DFT results

Crystal, Space group, Case, Method, Remark, Result
Cu2HfAs2, P-3m1, -, r2SCAN+SOC, -, "near-Fermi-level density of states (DOS, window half-width ≈ 0.4 eV) 0.170 states/eV per atom"
YSc2Al3N6, P-3m1, "C dopant on a N site (next to 6 Al), site fraction 1/24", PBEsol, -, energy of substitution 3.81 eV
Ga6Al2N7P, P3m1, "As dopant on a N site (site 3 of 7), As doping level: 14.3%", rMS-RPBEl, -, "near-Fermi-level density of states (DOS, window half-width ≈ 0.4 eV) 0.076 states/eV per atom"
ordered GaAs0.6Sb0.4, Cm, "Ge dopant on a Sb site, site fraction 1/6", vdW-DF2, -, calculated electronic gap between occupied and empty levels 0.000 eV
Ta4Ir4Al7Pb, C2/m, far configuration, r2SCAN+SOC, doubtful: it includes the strain energy of another functional's geometry, pair interaction energy E_int (negative values indicate attraction) 0.002 eV
MgYIr4, F-43m, "Pt dopant on an Ir site, Pt doping level: 25%", HSE06, -, "near-Fermi-level density of states (DOS, window half-width ≈ 0.4 eV) 0.568 states/eV per atom"
K3NaAu2As2, Pm, -, AM05, doubtful: it includes the strain energy of another functional's geometry, formation energy from the elements -0.47 eV per atom
Sc3RhGaAl2Sn2, Amm2, -, HSE06, -, calculated energy gap 0.00 eV
ordered In0.8Al0.2Sb, I-4m2, "(100) surface plane, t_film = 9.1 Å", HISS, -, calculated smallest valence-to-conduction band gap at the same k-point 1.536 eV
SrO, P63/mmc, "(10-11) surface plane, t_film = 6.0 Å", PBEsol, -, ionization energy 4.50 eV
TiTa2Si2, P4/mbm, -, PBEsol, -, bulk modulus B 205 GPa
Ga3AlAs3Sb, Cm, -, r2SCAN, -, unit-cell parameter a 7.086 Å; lattice constant b 4.095 Å; cell parameter along the c axis 13.60 Å; ρ_calc 4.978 g/cm³; mean nearest-neighbour (NN) spacing 2.475 Å; mean Al–neighbor distance (4 nearest neighbors) 2.532 Å